Computed values

Task: estimate the optB88-vdW on rev-vdW-DF2 geometries result for an ordered monolayer of the phosphonic acid C11H25O4P (R-PO(OH)2 → RPO3H* + ½ H2, R = 11-hydroxyundecyl) on bare Ni(111) substrate (3.21 molecules per nm², 1 per cell) (remark: not checked against measurements; uncertain by about 0.2 μB).
Answer: adsorbate-induced shift in the spin moment of the FM slab 0.1 μB per molecule